Calculated properties

[HSE06 on r2SCAN geometries] amorphous InGaZnO4 (cooled at 270 K/ps), O atom (bonded to 3 Ga; 3.02 Å from the defect) at an O vacancy holding one H (charge +1; as H on metal; the missing O was bonded to 2 In and 1 Ga; nearest metals Ga at 1.5 Å, In at 2.2 Å, In at 2.7 Å, Ga at 3.5 Å and Ga at 3.6 Å) (remark: such values missed their lab check; a learned potential made the glass): NQCC C_Q for ¹⁷O = 7.17 MHz